ZrNbNi6 (space group #187) by r2SCAN meta-GGA => bulk elastic modulus 210 GPa
Ti5O2 (space group #15), (510) surface by r2SCAN meta-GGA => work function Φ 3.90 eV
Sr7Pa4HfF44 (space group #1) by HSE06 hybrid DFT => computed bandgap energy 3.93 eV
Ca7MgIr16O48 (space group #2) by r2SCAN meta-GGA => theoretical density 7.57 g/cm³, atomization energy per atom 5.08 eV per atom
Ag2NiF4 (space group #14), (100) surface by r2SCAN meta-GGA => ionization potential (IP) 5.49 eV
Mg3Nb6O11 (space group #164) by r²SCAN+rVV10 => modulus of elasticity in shear 95 GPa, Young modulus 246 GPa
Sc4ZrO (space group #15), (110) surface by r²SCAN+rVV10 => specific surface energy 1.56 J/m^2
orthorhombic BaCu2Se2, Cu-site vacancy by a hydrogen-like model (on r²SCAN's band mass) (remark: a hydrogen-like estimate) => defect acceptor level above the valence band edge 0.03 eV, ionisation energy of the defect's deepest level with respect to the closer band edge 0.03 eV
CaTi2O5 (space group #59) by DFT (PBEsol) => modulus of elasticity in shear 44 GPa, Young modulus 108 GPa
ThRu2P2 (space group #62) by r2SCAN meta-GGA => magnetic moment per atom 0.00 Bohr magnetons per atom
CaNb4O11 (space group P6322) by r²SCAN+U, scaled to measurement => r2SCAN+U-derived photon energy of Mn(II) emission 1.86 eV
Ag24OsP7Te32 (space group #1) by r²SCAN+rVV10 => site magnetic moment (max.) 1.13 Bohr magnetons, volume magnetization μ_0M 0.02 T
Hf3Co8Cu (space group #160), (01-12) surface by r2SCAN meta-GGA => specific surface energy 2.52 J/m^2
PbSc3N2 (space group P63/mmc) by r2SCAN meta-GGA => magnetic moment per atom 0.00 Bohr magnetons per atom
Ti11RhB24 (space group #166), (01-11) surface by r2SCAN meta-GGA => specific surface energy 2.98 J/m^2
Bi4P3Te (space group #6), (10-2) surface by r2SCAN meta-GGA => specific surface energy 0.25 J/m^2